Simulation summary

## β-phase Si3N4(0001) at coverages of 6.0 NH2 nm⁻² and 6.0 NH nm⁻², reaction N-Zr(NH2)(NMe2)2* + NH3 → N-Zr(NH2)2(NMe2)* + HNMe2 (co-reactant's ligand exchange; following N-H* + Zr(NMe2)4 → N-Zr(NMe2)3* + HNMe2 and then N-Zr(NMe2)3* + NH3 → N-Zr(NH2)(NMe2)2* + HNMe2; the grafted Zr is bonded to one NH and one NH2 of the surface), 1.50 nm² supercell
r2SCAN+rVV10 results
length of the new Zr-N bond in the product: 2.07 Å